Computed values

HSE predicts that W on Hf's site in HfZrO4 in Cmmm has a r_min(W–O), charge state q = -1 of 2.11 angstrom and a W displacement from the ideal lattice site, charge state -1 of 0.00 angstrom.

DD-RSH-CAM predicts that a tungsten-for-tantalum substitution in LiNbO3-type TaLiO3 (remark: this charge state isn't settled) has a r_min(W–O), charge state q = -2 of 2.05 angstrom, a W displacement from the ideal lattice site, charge state -2 of 0.10 angstrom, a r_min(W–O), charge state q = -3 of 2.06 angstrom and a W displacement from the ideal lattice site, charge state -3 of 0.09 angstrom.